According to r2SCAN meta-GGA, Sc4 Se3 Tl1 (#194) has a magnetization M of 0.0 μB/atom. At the r2SCAN+U level, Ga1 O48 Sc7 Sr16 W8 (#2) (remark: the magnetic order is undecided) shows a magnetization M of 0.1 μB/atom. At the r2SCAN+rVV10 level, Rb4Au6Se3S2 (P-62c) shows a magnetization M of 0.0 μB/atom. At the GGA-PBEsol level, In1 Ni2 Ti1 (#225) shows a magnetization M of 0.0 μB/atom. At the r2SCAN meta-GGA level, Cs2BaP2O6 (R-3m) shows a magnetization M of 0.0 μB/atom. At the r2SCAN meta-GGA level, LaCd3As3 (Ama2) shows a magnetization M of 0.0 μB/atom. At the r2SCAN+D4 level, Ta3 Te2 (#139) shows a magnetization M of 0.0 μB/atom. According to r2SCAN meta-GGA, Al3 C1 Zr3 (#227) has a magnetization M of 0.0 μB/atom. At the r2SCAN meta-GGA level, La2 Mg1 Ni9 (#160) (remark: the magnetic order is undecided) shows a magnetization M of 0.2 μB/atom. At the r2SCAN+rVV10 level, Hg1 Pr1 Sn2 (#123) (remark: 4f moments left out) shows a magnetization M of 0.0 μB/atom. At the r2SCAN+rVV10 level, C3 N6 Sm2 (#12) (remark: 4f moments left out) shows a magnetization M of 0.0 μB/atom. At the r2SCAN+rVV10 level, Cu1 La1 Pb1 S3 (#62) shows a magnetization M of 0.0 μB/atom. According to r2SCANh, Be2 Mg1 Te3 (#36) has a magnetization M of 0.0 μB/atom. At the HSE06 hybrid DFT level, ZrGe2 (zirconium digermanide) (#63) shows a magnetization M of 0.0 μB/atom. According to HSE06 hybrid DFT, Ag2 Se4 Si1 Zn1 (#7) has a magnetization M of 0.0 μB/atom. At the r2SCAN+rVV10 level, Ac2TeSe (R-3m) shows a magnetization M of 0.0 μB/atom. According to r2SCAN+U, Mg7FeVMo15O56 (P1) (remark: the magnetic order is undecided) has a magnetization M of 0.1 μB/atom. At the r2SCAN meta-GGA level, Ge1 Ti2 (#194) shows a magnetization M of 0.0 μB/atom. According to MS2, Li9Sc26Ru18 (Cm) has a magnetization M of 0.0 μB/atom. At the vdW-DF3-opt2 level, B1 Nd1 (#63) (remark: 4f moments left out) shows a magnetization M of 0.0 μB/atom. At the r2SCAN meta-GGA level, Nb1 Ni2 Ta1 V2 (#38) shows a magnetization M of 0.0 μB/atom. At the HSE06+D3 level, Bi2 Cd1 S4 (#166) shows a magnetization M of 0.0 μB/atom. According to r2SCAN meta-GGA, Be2Pb2SbP3 (C2) has a magnetization M of 0.0 μB/atom. According to r2SCAN meta-GGA, Ba3TiS5 (I4/mcm) has a magnetization M of 0.0 μB/atom.